{"compound": "orthorhombic Al3 C1 N3 Si1", "space_group": "Pmn2₁, No. 31", "system": "(110)-oriented surface", "method": "DFT (r2SCAN)", "surface energy σ [J m⁻²]": 2.0}
{"compound": "Y2GeO5", "space_group": "C2/m", "method": "DFT (r2SCAN)", "crystallographic density Dx [g cm⁻³]": 5.31, "atomisation energy per atom [eV/atom]": 6.42, "experiment": "Y2GeO5 (phase not stated): density 4.83 g/cm³"}
{"compound": "NaLiB2C2", "space_group": "P-6m2", "method": "DFT (r2SCAN)", "energy above the convex hull of competing phases [meV per atom]": 18}
{"compound": "tetragonal Cd2 Cu1 Ga1 Te4", "space_group": "I4̄, No. 82", "method": "r2SCAN+rVV10", "magnetization M [μ_B/atom]": 0.0}
{"compound": "trigonal Cu1 Li1 Mn5 Te8", "space_group": "P3m1, No. 156", "system": "wavelength: 633, thickness: 10", "method": "DFT (r2SCAN)", "mean absorption cross section per unit volume of a small sphere in water at wavelengths from 400 to 700 nm [μm² per μm³]": 15.7, "mean absorption cross section per unit volume of a small sphere in water at wavelengths from 700 to 1350 nm [μm² per μm³]": 14.3, "average interband ε2 from 800 to 2500 nm": 21.0}
{"compound": "monoclinic Bi1 Li1 O2", "space_group": "P2₁/c, No. 14", "method": "hybrid DFT (HSE06)", "theoretical electronic band gap [eV]": 3.4}
{"compound": "orthorhombic S1 Si1 Te1", "space_group": "I2₁2₁2₁, No. 24", "method": "r2SCAN+rVV10", "compression modulus [GPa]": 26}
{"compound": "orthorhombic B1 Be3 Cu1 S5", "space_group": "C222₁, No. 20", "system": "(011)-oriented surface", "method": "DFT (r2SCAN)", "surface energy σ [J m⁻²]": 0.6}
{"compound": "cubic Ba1 Ge2 Te5", "space_group": "Fd3̄m, No. 227", "method": "r2SCAN+rVV10", "formation energy [eV/atom]": -0.5}
{"compound": "rhombohedral Co2 O4 Zn1", "space_group": "R3m, No. 160", "method": "r2SCAN, at 300 K with vibrations", "r2SCAN volume at 300 K including vibrational effects [Å³/atom]": 9.69}
{"compound": "Cs2Si2Te2Se3", "space_group": "P213", "method": "r2SCAN+rVV10", "formation energy [eV/atom]": -0.8}
{"compound": "monoclinic ordered LaZr₀.₅Ti₀.₅O₂N", "space_group": "P2₁, No. 4", "method": "DFT (r2SCAN)", "formation energy [eV/atom]": -3.0}